Calculated properties

At the ωB97M-V//ωB97X-D3(BJ) level, gaseous FeCl(CO)4⁺ (singlet, cation of: tetracarbonylchloroiron) (remark: a ground state's spin is unsure) shows a quintet-state electronic energy relative to the singlet state of 0.03 eV and an E(triplet) − E(singlet) of 0.24 eV.
At the B2GP-PLYP-D3(BJ)//ωB97X-D3(BJ) level, gaseous MnI(CO)3 (name: tricarbonyliodomanganese) (remark: a ground state's spin is unsure) shows a quintet-state electronic energy relative to the singlet state of 1.28 eV and an E(triplet) − E(singlet) of 1.02 eV.
At the PBE0-D3(BJ)//ωB97X-D3(BJ) level, gaseous RuCl4 (name: ruthenium tetrachloride) (remark: a ground state's spin is unsure) shows a quintet-state electronic energy relative to the singlet state of 0.08 eV and an E(triplet) − E(singlet) of 0.22 eV.